1. hexagonal RbSrBi (space group P63/mmc): DFT-r2SCAN enthalpy of formation -0.84 eV atom⁻¹
2. Cs2Li2HfTe4 (space group C222): r²SCAN+rVV10 enthalpy of formation -1.22 eV atom⁻¹